PBEsol ΔSCF on r2SCAN+rVV10 geometries gives a C atom (in C16H36MgN4; bonded to 3 H and C; C-C 1.50 Å; one of 2 alike) of reacted bis(N,N'-diisopropylacetamidinato)magnesium (turned into C16H36MgN4 (with H2 from the slab, on O)) on α-cristobalite SiO2(101) with 4.9 single silanols per nm² (coverage 0.61 per nm²) (remark: not checked against measurements; other products may be lower) a core-level C 1s binding-energy shift (relative to C bonded to 3 H and C in gaseous Mg(iPr-amd)2, C-C 1.51 Å) of 1.04 eV. r2SCAN ΔSCF on r2SCAN+rVV10 geometries gives a C atom (bonded to 3 H and Pt; C-Pt 2.07 Å) of intact adsorbed Pt(MeCp)Me3 on clean GaN(10-10) surface (areal coverage of 1.01 per square nanometer) (remark: not checked against measurements; partly dissociated, with a bond stretched by over 18%; at best metastable, as a reacted form is lower) a core-level C 1s binding-energy shift (relative to C bonded to 3 H and Pt in gaseous Pt(MeCp)Me3) of 0.06 eV, an initial-state part of the C 1s shift (relative to C bonded to 3 H and Pt in gaseous Pt(MeCp)Me3) of 1.63 eV and a final-state (screening) part of the C 1s shift (relative to C bonded to 3 H and Pt in gaseous Pt(MeCp)Me3) of -1.57 eV. r2SCAN ΔSCF on r2SCAN+rVV10 geometries gives a C atom (in C6H18HfN3; bonded to 3 H and N; C-N 1.47 Å; one of 5 alike) of the adsorbed product of the step Hf(NMe2)4 → Hf(NMe2)3* + NMe2* on clean (110) surface of tantalum (areal coverage of 0.81 per square nanometer) (remark: not checked against measurements; the product may have lower forms) a core-level C 1s binding-energy shift (relative to C bonded to 3 H and N in gaseous Hf(NMe2)4, a mean over 8 such atoms, after adding the adsorbate-free surface's work function) of -0.33 eV, an initial-state part of the C 1s shift (relative to C bonded to 3 H and N in gaseous Hf(NMe2)4, a mean over 8 such atoms, after adding the adsorbate-free surface's work function) of 1.94 eV and a final-state (screening) part of the C 1s shift (relative to C bonded to 3 H and N in gaseous Hf(NMe2)4, a mean over 8 such atoms, after adding the adsorbate-free surface's work function) of -2.27 eV. RPBE ΔSCF on r2SCAN+rVV10 geometries predicts that a C atom (in C12H27HfO3; bonded to O and 3 C; one of 3 alike) of reacted Hf(OtBu)4 (split into C12H27HfO3 (on O) and C4H9O (on Mo)) on Mo(110) surface with a 1/2 ML (2×1) oxygen overlayer in threefold sites (areal coverage of 0.55 per square nanometer) (remark: not checked against measurements; other products may be lower) has a core-level C 1s binding-energy shift (relative to C bonded to O and 3 C in gaseous Hf(OtBu)4, after adding the adsorbate-free surface's work function) of -0.42 eV. r2SCAN ΔSCF on r2SCAN+rVV10 geometries predicts that a C atom (in C9H24N3Zr; bonded to 3 H and N; one of 3 alike) of the adsorbed product of the step O-H* + Zr(NEtMe)4 → O-Zr(NEtMe)3* + HNEtMe on OH-terminated m-ZrO2(-111) (4.5 bridging OH nm⁻²) (areal coverage of 0.75 per square nanometer) (remark: not checked against measurements; the product may have lower forms) has a core-level C 1s binding-energy shift (relative to C bonded to 3 H and N in gaseous Zr(NEtMe)4, a mean over 4 such atoms) of -0.85 eV, an initial-state part of the C 1s shift (relative to C bonded to 3 H and N in gaseous Zr(NEtMe)4, a mean over 4 such atoms) of 0.30 eV and a final-state (screening) part of the C 1s shift (relative to C bonded to 3 H and N in gaseous Zr(NEtMe)4, a mean over 4 such atoms) of -1.15 eV. HSE06 ΔSCF on r2SCAN+rVV10 geometries gives a C atom (bonded to 3 H and N; C-N 1.49 Å; one of 7 alike) of intact adsorbed Sn(NMe2)4 on bare β-Si3N4(0001) (coverage 0.67 per nm²) (remark: not checked against measurements; the surface is metastable, as it has a lower form) a core-level C 1s binding-energy shift (relative to C bonded to 3 H and N in gaseous Sn(NMe2)4) of 0.57 eV. PBEsol ΔSCF on r2SCAN+rVV10 geometries gives a C atom (bonded to 3 H and C) of intact adsorbed EtSH on bare (10-10) facet of hexagonal wurtzite ZnO (areal coverage of 0.75 per square nanometer) (remark: not checked against measurements; at best metastable, as a reacted form is lower) a core-level C 1s binding-energy shift (relative to C bonded to 3 H and C in gaseous EtSH) of -0.30 eV. PBEsol ΔSCF on r2SCAN+rVV10 geometries predicts that a C atom (bonded to H and 2 C, and to 3 W of the surface) of intact adsorbed Pt(MeCp)Me3 on bare W(110) (coverage 0.88 per nm²) (remark: not checked against measurements; partly dissociated, with a bond stretched by over 18%; at best metastable, as a reacted form is lower) has a core-level C 1s binding-energy shift (relative to C bonded to H, 2 C and Pt in gaseous Pt(MeCp)Me3, 1.41, 1.43 and 2.33 Å from its heavy neighbours, after adding the adsorbate-free surface's work function) of -0.76 eV. HSE06 ΔSCF on r2SCAN+rVV10 geometries gives a C atom (bonded to O, and to Hf of the surface) of intact adsorbed CO on clean (-111) face of HfO2 in the monoclinic phase (areal coverage of 0.76 per square nanometer) (remark: not checked against measurements; less sure, as electrons probably drifted into a level that the hole pulls down) a core-level C 1s binding-energy shift (relative to C bonded to O in gaseous CO) of -1.78 eV. RPBE ΔSCF on r2SCAN+rVV10 geometries gives a C atom (in C8H22N2Si; bonded to 3 H and C; C-C 1.53 Å) of reacted SiH2(NHtBu)2 (turned into C8H23N2Si (with H from the slab, on Ru)) on Ru(0001) with one fcc-bound H atom per top-layer Ru atom (areal coverage of 0.63 per square nanometer) (remark: not checked against measurements; other products may be lower; the hole is probably overscreened in this small cell) a core-level C 1s binding-energy shift (relative to C bonded to 3 H and C in gaseous SiH2(NHtBu)2, after adding the adsorbate-free surface's work function) of -0.53 eV. HSE06 ΔSCF on r2SCAN geometries gives a pair made of Al-site Zr and O-site C (Zr_Al–C_O) in corundum (Al2O3) (charge -1, atom: C with 3 Al at 1.86 to 1.95 Å and 1 Zr at 1.96 Å, part of the defect) (remark: such values missed their lab check) a core-level C 1s binding-energy shift (relative to C on Al's site at charge +1) of -13.21 eV. RPBE ΔSCF on r2SCAN+rVV10 geometries predicts that a C atom (in CH3; bonded to 3 H, and to 3 Co of the surface) of the adsorbed product of the step NMe2* → NMe* + CH3* (earlier: NMe2 is adsorbed alone) on clean (0001) surface of cobalt (areal coverage of 1.19 per square nanometer) (remark: not checked against measurements; the product may have lower forms) has a core-level C 1s binding-energy shift (relative to C bonded to 3 H and N in gaseous HNMe2, after adding the adsorbate-free surface's work function) of -2.66 eV. r2SCAN ΔSCF on r2SCAN+rVV10 geometries predicts that a C atom (bonded to H, O and 2 C) of intact adsorbed AlMe2(OiPr) on bare GaAs(110) (coverage 0.74 per nm²) (remark: not checked against measurements) has a core-level C 1s binding-energy shift (relative to C bonded to H, O and 2 C in gaseous AlMe2(OiPr)) of -0.64 eV, an initial-state part of the C 1s shift (relative to C bonded to H, O and 2 C in gaseous AlMe2(OiPr)) of 1.01 eV and a final-state (screening) part of the C 1s shift (relative to C bonded to H, O and 2 C in gaseous AlMe2(OiPr)) of -1.65 eV. HSE06 ΔSCF on r2SCAN+rVV10 geometries gives a C atom (bonded to 3 H and C; 2.4 Å above the adsorbate-free surface's top heavy atom; one of 2 alike) of intact adsorbed AlEt3 on clean AlN(10-10) surface (areal coverage of 1.08 per square nanometer) (remark: not checked against measurements; partly dissociated, with a bond stretched by over 18%; at best metastable, as a reacted form is lower) a core-level C 1s binding-energy shift (relative to C bonded to 3 H and C in gaseous AlEt3) of -0.49 eV. HSE06 ΔSCF on r2SCAN+rVV10 geometries gives a C atom (bonded to H, 2 C and Ru; one of 8 alike) of intact adsorbed RuCp2 on clean Si0.5Ge0.5(100)-p(2×2) with buckled dimers (areal coverage of 0.82 per square nanometer) (remark: not checked against measurements; one random arrangement of the alloy; partly dissociated, with a bond stretched by over 18%; less sure, as electrons probably drifted into a level that the hole pulls down) a core-level C 1s binding-energy shift (relative to C bonded to H, 2 C and Ru in gaseous RuCp2) of -0.03 eV. CCSD(T) with a fixed core hole on r2SCAN+rVV10 geometries predicts that a C atom (bonded to 2 H, O and C) of gaseous 2,2,2-trifluoroethanol (CF3CH2OH) (isolated molecule) has a core-level C 1s binding-energy shift (relative to C bonded to 4 H in gaseous CH4) of 2.73 eV. r2SCAN ΔSCF on r2SCAN+rVV10 geometries predicts that a C atom (in C2H3O2; bonded to 2 O and C) of the adsorbed product of the step OH* + AcOH → OAc* + H2O on hydroxylated β-Ga2O3(010) surface with 5.8 terminal and 5.8 bridging OH groups per nm² (areal coverage of 0.73 per square nanometer) (remark: not checked against measurements; the product may have lower forms; less sure, as electrons probably drifted into a level that the hole pulls down) has a core-level C 1s binding-energy shift (relative to C bonded to 2 O and C in gaseous AcOH) of -1.43 eV and a final-state (screening) part of the C 1s shift (relative to C bonded to 2 O and C in gaseous AcOH) of -1.66 eV. PBEsol ΔSCF on r2SCAN geometries gives Al on Si's site next to Ti on Si's site in 4H-SiC (space group P63mc) (4H polytype, charge -1, on the Si site with 4 C at 1.89 to 1.90 Å and the Si site with 4 C at 1.88 to 1.89 Å, atom: C with 2 Si at 1.84 Å, 1 Ti at 1.97 Å and 1 Al at 1.98 Å, 2.0 Å from the defect) (remark: such values missed their lab check) a core-level C 1s binding-energy shift (relative to the same site in the perfect crystal) of -1.30 eV and a core-level C 1s binding-energy shift (relative to the mean over C's sites in the perfect crystal) of -1.27 eV. HSE06 ΔSCF gives a C atom (bonded to 3 Si at 1.78 to 1.81 Å; 2.0 Å from the defect's centre; 5.4 Å into the 4H-SiC from the interface) at a Si vacancy (charge -2; spin moment 2 μB; 3.8 Å into the 4H-SiC from the interface) in a stack of SiO2/4H-SiC(11-20) stack (remark: atoms' shifts narrowly missed their lab check; one small model of the interface; the mean of any spin-split line) a core-level C 1s binding-energy shift (relative to the mean line inside the 4H-SiC without the defect) of -2.59 eV. r2SCAN ΔSCF on r2SCAN+rVV10 geometries predicts that a C atom (bonded to 3 H and N; one of 6 alike) of intact adsorbed SiH(NMe2)3 on bare anatase TiO2(101) (coverage 0.86 per nm²) (remark: not checked against measurements; at best metastable, as a reacted form is lower) has a core-level C 1s binding-energy shift (relative to C bonded to 3 H and N in gaseous SiH(NMe2)3) of -0.28 eV, an initial-state part of the C 1s shift (relative to C bonded to 3 H and N in gaseous SiH(NMe2)3) of 1.08 eV and a final-state (screening) part of the C 1s shift (relative to C bonded to 3 H and N in gaseous SiH(NMe2)3) of -1.36 eV. PBEsol ΔSCF on r2SCAN+rVV10 geometries gives a C atom (in CO; bonded to O, and to Al of the surface) of the adsorbed product of the step CCTBA → CO* + C11H10Co2O5* (CCTBA dissociates at its Co-C bond) on clean (111) surface of aluminum (areal coverage of 0.91 per square nanometer) (remark: not checked against measurements; the product may have lower forms) a core-level C 1s binding-energy shift (relative to C bonded to O and Co in gaseous CCTBA, a mean over 6 such atoms, after adding the adsorbate-free surface's work function) of -3.36 eV. PBEsol ΔSCF on r2SCAN+rVV10 geometries predicts that a C atom (in C2H6Al; bonded to 3 H and Al; C-Al 1.99 Å) of the adsorbed product of the step O-H* + AlMe3 → O-AlMe2* + CH4 on hydroxylated bixbyite Y2O3(111), with 3.1 bridging OH per nm² (coverage 0.52 per nm²) (remark: not checked against measurements; the product may have lower forms) has a core-level C 1s binding-energy shift (relative to C bonded to 3 H and Al in gaseous AlMe3) of -1.97 eV. r2SCAN ΔSCF on r2SCAN+rVV10 geometries gives a C atom (in C4H10AlO; bonded to 3 H and Al) of the adsorbed product of the step N-H* + AlMe2(OiPr) → N-AlMe(OiPr)* + CH4 on (111) surface of TiN with a full NH overlayer where the next nitrogen layer would lie (areal coverage of 1.08 per square nanometer) (remark: not checked against measurements; an idealized termination; the product may have lower forms; the hole is probably overscreened in this small cell) a core-level C 1s binding-energy shift (relative to C bonded to 3 H and Al in gaseous AlMe2(OiPr), after adding the adsorbate-free surface's work function) of -2.89 eV and a final-state (screening) part of the C 1s shift (relative to C bonded to 3 H and Al in gaseous AlMe2(OiPr), after adding the adsorbate-free surface's work function) of -1.57 eV. r2SCAN ΔSCF on r2SCAN+rVV10 geometries predicts that a C atom (bonded to 2 H and O, and to Si of the surface) of intact adsorbed HCHO on clean (001)-oriented C54 TiSi2 surface (areal coverage of 0.64 per square nanometer) (remark: not checked against measurements; the thin slab distorts; the surface is metastable, as it has a lower form) has a core-level C 1s binding-energy shift (relative to C bonded to 2 H and O in gaseous HCHO, after adding the adsorbate-free surface's work function) of -5.26 eV, an initial-state part of the C 1s shift (relative to C bonded to 2 H and O in gaseous HCHO, after adding the adsorbate-free surface's work function) of -1.09 eV and a final-state (screening) part of the C 1s shift (relative to C bonded to 2 H and O in gaseous HCHO, after adding the adsorbate-free surface's work function) of -4.17 eV. HSE06 ΔSCF on r2SCAN+rVV10 geometries predicts that a C atom (bonded to H and 2 C; one of 2 alike) of intact adsorbed MgCp2 on p(2×2) asymmetric-dimer reconstruction of clean Ge(100) (areal coverage of 0.78 per square nanometer) (remark: not checked against measurements; partly dissociated, with a bond stretched by over 18%; less sure, as electrons probably drifted into a level that the hole pulls down) has a core-level C 1s binding-energy shift (relative to C bonded to H, 2 C and Mg in gaseous MgCp2) of -1.06 eV. r2SCAN ΔSCF on r2SCAN+rVV10 geometries predicts that a C atom (in C7H11NZr; bonded to 3 H and N; one of 2 alike) of the adsorbed product of the step O-H* + O-Zr(C5H5)(NMe2)2* → (O)2Zr(C5H5)(NMe2)* + HNMe2 (earlier: ZrCp(NMe2)3 binds at O-H and loses NMe2 as HNMe2) on hydroxylated hexagonal La2O3(0001) with a surface OH concentration of 10.0 × 10¹⁴ cm⁻² (areal coverage of 0.83 per square nanometer) (remark: not checked against measurements; one of several forms of this termination; the surface is metastable, as it has a lower form; the product may have lower forms; a little less sure, as it converged slowly) has a core-level C 1s binding-energy shift (relative to C bonded to 3 H and N in gaseous ZrCp(NMe2)3) of -1.80 eV and a final-state (screening) part of the C 1s shift (relative to C bonded to 3 H and N in gaseous ZrCp(NMe2)3) of -0.99 eV. PBEsol ΔSCF on r2SCAN+rVV10 geometries gives a C atom (in C8H21N2Si; bonded to N and 3 C; C-N 1.48 Å, C-C 1.53 Å) of reacted SiH2(NHtBu)2 (split into C8H21N2Si (on Si) and H (on Si)) on p(2×2) asymmetric-dimer reconstruction of clean Si(100) (areal coverage of 0.42 per square nanometer) (remark: not checked against measurements; other products may be lower) a core-level C 1s binding-energy shift (relative to C bonded to N and 3 C in gaseous SiH2(NHtBu)2) of 0.07 eV.